Simulation summary

compound & symmetry & case & theory & result \\
\hline
AcGaO$_{3}$ (actinium gallium oxide) & Pm-3m & carriers: electrons & a calculation of masses (PBEsol's bands fitted to HSE06's, without spin-orbit coupling) & effective mass m* of electrons along the axis of smallest mass from the HSE06 hybrid functional 0.28 m_e; largest principal electron effective mass (HSE06) 0.28 m_e; HSE06 electron DOS mass 0.28 m_e; assured HSE06 electron DOS effective mass 0.28 m_e; HSE06 Fermi surface complexity factor for electrons 1.0; assured electron complexity factor (HSE06) 1.0 \\
Na$_{4}$CuAgSb$_{2}$ (sodium copper silver antimonide) & C2/m & - & r²SCAN+rVV10 & V/N 24.8 Å³ per atom \\
KTlTe2 & R-3m & - & r²SCAN+rVV10 & E$_{form}$ -0.51 eV per atom \\
Ra$_{2}$Pt intermetallic & Fd-3m & - & r2SCAN & E$_{form}$ -0.64 eV per atom \\
LiBe$_{2}$P$_{2}$ (lithium beryllium phosphide) & P-3m1 & - & r2SCAN & total magnetic moment per atom 0.00 μB/atom \\
Li$_{6}$Zr$_{4}$S$_{11}$ (lithium zirconium sulfide) & P-1 & - & r2SCAN & V/N 18.8 Å³ per atom \\
Sr$_{2}$PbO$_{3}$ (strontium lead oxide) & C2 & - & r2SCAN & mass density 6.79 g/cm3; formation energy with respect to competing phases 34 meV atom⁻¹; cohesive energy of the solid 4.85 eV per atom \\
Ga2IBr & Amm2 & - & r²SCAN+D4, averaged at 300 K & ⟨m$_{h}$*⟩ 0.41 m_e \\